Simulation summary

We ran DFT (PBE) on Ti3Ta3C4Si2 (P3m1, No. 156) (+0.8% (0001) biaxial strain) and found that its (0001) out-of-plane strain is -0.695 %.